## Fe3Ni6Ge [P21/m]
DFT (r2SCAN) results
atomic volume: 11 Å3/atom

## Ta6V3Fe3C2 [Imm2]
DFT (r2SCAN) results
atomic volume: 14 Å3/atom

## Ti2MnAu [P4/mmm]
DFT (r2SCAN) results
atomic volume: 16 Å3/atom

## CeGdCl₃ [C2/m]
r²SCAN+U results
atomic volume: 29 Å3/atom

## NaLi2PdF8 [P2/m]
DFT (r2SCAN) results
atomic volume: 12 Å3/atom

## Sr₂Mg₃Zn₄ [Cmce]
DFT (r2SCAN) results
atomic volume: 24 Å3/atom

## TaRuS₄ [Pmn2₁]
r²SCAN+rVV10 results
atomic volume: 19 Å3/atom

## Li₂EuGe [Pmmn]
DFT (r2SCAN) results
atomic volume: 22 Å3/atom

## Ba₃ScIn₄ [P4/mmm]
DFT (r2SCAN) results
atomic volume: 33 Å3/atom

## Ti10PtSb5 [I422]
DFT (r2SCAN) results
atomic volume: 18 Å3/atom

## LiTlCrO₄ [P6₃]
DFT (r2SCAN) results
atomic volume: 16 Å3/atom

## RhNpRuO₆ [P3̄1c]
r²SCAN+U results
atomic volume: 11 Å3/atom

## K₂AmP₄O₁₂ [I4̄]
DFT (r2SCAN) results
atomic volume: 15 Å3/atom

## Cr19S30 [P-1]
DFT (r2SCAN) results
atomic volume: 18 Å3/atom

## EuCrAmSnO₆ [F4̄3m]
r²SCAN+U results
atomic volume: 12 Å3/atom

## La₃Ir₇Cu₂ [R3̄m]
DFT (r2SCAN) results
atomic volume: 18 Å3/atom